Calculated properties

We ran GGA-PBEsol on GeSi7 (space group P-43m) and found that its theoretical largest spacing between adjacent energy levels near the Fermi level is 0.281 eV and its theoretical E_gap (HOMO-LUMO) is 0.281 eV.